Simulation summary

compound, symmetry, functional, remark, ΘD (elastic) [K], observed
Mg₂GeSiO₆, R3, DFT-PBE, -, 772.8, -
wurtzite BP, P6₃mc, r²SCAN+D3(BJ), -, 1107, BP (F-43m): Debye temperature = 985 K
fluorite-type ScH2, Fm-3m, DFT-PBEsol, -, 775.4, -
MgKCsTe₂, P-4m2, DFT-r2SCAN, -, 133.1, -
TiSi₃C₄, P3m1, GFN1-xTB (tight binding), -, 768.3, -
AlGaAs₂, P3m1, DFT-PBE, -, 344.6, -
ScNbC2, P4/mmm, MACE-MPA-0 (machine-learned potential), -, 759.3, -
perovskite-type NbRbO₃, Amm2, DFT-PBEsol, -, 424.1, -
beta-Co, -, DFT (LDA), doubtful, 679.1, Debye temperature = 410 K (cubic)
ZrO₂, Pbca, DFT-PBEsol, -, 508.6, -
InGaAlP3, Cm, GFN1-xTB (tight binding), -, 356.3, -
GeSi₁₁, Pmm2, PET-OMAD-S (machine-learned potential), -, 528.9, -
YSc2Al3N6, Cm, DFT-PBEsol, -, 500.4, -
AlGaAsSb, P3m1, DFT-r2SCAN, -, 321.4, -
Ga₃P₂Sb, I-4m2, DFT-PBEsol, -, 348.1, -
Si3Ge2Sn, Imm2, PET-OMAD-S (machine-learned potential), -, 342.2, -